First-principles data

| crystal | space group | theory | mean atomic volume [A^3/atom] |
|---|---|---|---|
| Cu4Ga2O7 | P63/mmc | SevenNet-l3i5 (machine-learned potential) | 11.4 |